When Sc₂TaNbO₈ (P2) (-1.2% uniaxial strain parallel to [100]) is calculated with hybrid DFT (HSE06), the calculated smallest direct gap is 5.255 eV.
When PrPtNiGa₂ (P2₁/c) is calculated with DFT (PBE), the lattice constant a is 8.736 Å, the lattice constant b is 5.441 Å, the lattice constant c is 8.305 Å and the β of the conventional cell is 103.0 °.